CuAg3 (P4/nmm) by r2SCAN => ΔHf 0.04 eV per atom
TiVAl2 (P4/mmm) by r2SCAN => ΔHf -0.39 eV per atom
Ca3WN3 (P6_3/m) by r2SCAN => ΔHf -1.03 eV per atom
Rb2Y2TeS3 (P3m1) by r2SCAN+rVV10 => ΔHf -2.02 eV per atom
Au2In2Sn (Cmcm) by r2SCAN => ΔHf -0.21 eV per atom
Cu3InSe4 (I-42m) by r2SCAN => ΔHf -0.39 eV per atom
SrNiAgGe (P4/nmm) by r2SCAN => ΔHf -0.34 eV per atom
Fe2Pd6Ga (C2/m) by r2SCAN => ΔHf -0.28 eV per atom
KCo2In9 (P6/mmm) by r2SCAN => ΔHf -0.11 eV per atom
C8H10CuN4O6 (P-1) by r2SCAN+rVV10 => ΔHf -0.52 eV per atom
La4ScMg (P4/mmm) by r2SCAN => ΔHf 0.00 eV per atom
K3(SeO4)F (I4/mcm) by r2SCAN => ΔHf -1.86 eV per atom